TlNd(SeO₄)₂ in C2/m; r2SCAN; electron density of states mass 0.89 m_e; effective density of conduction states at 300 K 2.1e+19 per cm³; distance to the next conduction band 0.95 eV; hole mass 2.7 m_e; hole density of states mass 4.0 m_e; effective density of valence states at 300 K 2e+20 per cm³
CoVO₃ in P-1; r2SCAN+U; shear modulus 75.6 GPa; Young's modulus 200 GPa; Poisson ratio 0.32; density 5.21 g/cm³; hydrostatic bulk modulus 183 GPa; universal anisotropy index 0.29